We ran HSE06 on r2SCAN+rVV10 geometries on vacancy-compensated antipolar Pbca-HfO<sub>2</sub> (12.5 cation% Gd, 6.25 cation% Ce, 3.12% of O sites vacant) (stress-free, one quasi-random Hf26Gd4Ce2O62 cell) (remark: not checked against measurements; 4f levels left out) and found that its calculated band gap (counting any defect levels) is 3.57 eV. When polar orthorhombic Hf<sub>0.5</sub>Zr<sub>0.5</sub>O<sub>2</sub> (space group 29) with cation-site Er at 6.25% and compensating O vacancies on 1.56% of the O sublattice ((111) film at 0% biaxial strain, one quasi-random Hf15Zr15Er2O63 cell) is calculated with r²SCAN (remark: not checked against measurements; 4f levels left out), the calculated band gap (counting any defect levels) is 3.86 eV. We ran r2SCAN+rVV10 on antipolar orthorhombic (Pbca) Hf<sub>0.5</sub>Zr<sub>0.5</sub>O<sub>2</sub> doped with 6.25 cat.% Ga, charge-compensated by oxygen vacancies on 1.56% of the O sites (clamped to the polar phase's (001) plane at 0% biaxial strain, in its own lowest orientation, one quasi-random Hf15Zr15Ga2O63 cell) (remark: not checked against measurements) and found that its calculated band gap (counting any defect levels) is 4.07 eV. When Nb,N-codoped polar orthorhombic Hf<sub>0.5</sub>Zr<sub>0.5</sub>O<sub>2</sub> (Pca2₁) with Nb on 12.5% of cation sites and N on 6.25% of anion sites (stress-free, one quasi-random Hf14Zr14Nb4O60N4 cell, uniform polarization reversal through the tetragonal structure) is calculated with HSE06 on r2SCAN+rVV10 geometries (remark: the tetragonal structure is distorted), the calculated band gap (at the transition state) is 3.89 eV. We ran GGA-PBEsol on Ruddlesden-Popper-type Sr<sub>4</sub>Ti<sub>3</sub>O<sub>10</sub> ((001) film clamped to the lattice of SrRuO3, space group Cmc21) (remark: not checked against measurements; its symmetry isn't settled) and found that its calculated band gap is 1.85 eV. When ilmenite-type BaCeO3 (stress-free, space group R-3) is calculated with HSE06 on r2SCAN+rVV10 geometries (remark: not checked against measurements; the ilmenite-type cell's phonons weren't tested), the calculated band gap is 4.19 eV. We ran HSE06 on r2SCAN+rVV10 geometries on the 180° domain wall on (010) in polar orthorhombic (Pca21) ZrO2 (with the tetragonal pattern kept and the polar layers shifted by half a cell, at -1% biaxial strain across the polar axis) (remark: not checked against measurements) and found that its calculated band gap (of a single domain, on the supercell's k-mesh) is 5.53 eV, its calculated band gap (with the walls, on the supercell's k-mesh) is 5.48 eV, its VBM position relative to the single-domain VBM is 0.06 eV and its conduction band offset relative to a single domain is 0.02 eV. We ran GGA-PBEsol on a rutile TiO<sub>2</sub>/ZrO<sub>2</sub> (110) superlattice (3 and 1 cation planes in turn, stress-free, space group Pm) (remark: not checked against measurements; the rutile cell can't hold a distortion that may lower it; functionals give different space groups) and found that its calculated band gap is 2.16 eV. When Sc-doped rocksalt GaN with 29.2% of the cation sites substituted (stress-free, one quasi-random Ga34Sc14N48 cell) is calculated with HSE06 on r2SCAN+rVV10 geometries (remark: this method missed its lab check), the calculated band gap (counting any defect levels) is 3.17 eV. We ran HSE06 on r2SCAN+rVV10 geometries on polar orthorhombic Hf<sub>0.5</sub>Zr<sub>0.5</sub>O<sub>2</sub> (space group 29) with cation-site Ca at 3.12% and compensating O vacancies on 1.56% of the O sublattice ((001) film at -2% biaxial strain, one quasi-random Zr16Hf15CaO63 cell, lowest unconstrained path found for polarization reversal in 32 formula units) and found that its calculated band gap (at the transition state) is 5.33 eV. We ran HSE06 on r2SCAN+rVV10 geometries on tetragonal (P42/nmc) HfO2 with La on 18.8% of the cation sites and compensating vacancies on 4.69% of the O sites (stress-free, one quasi-random Hf26La6O61 cell) (remark: not checked against measurements; the tetragonal cell is distorted, and is tetragonal only on average) and found that its calculated band gap (counting any defect levels) is 5.53 eV. We ran HSE06 on r2SCAN+rVV10 geometries on polar orthorhombic (Pca21) HfO2 with Al on 3.12% of the cation sites and Nb on 3.12% of the cation sites (stress-free, one quasi-random Hf30AlNbO64 cell, uniform polarization reversal with oxygen crossing the cation planes, through Pbcm) and found that its calculated band gap (at the transition state) is 4.76 eV.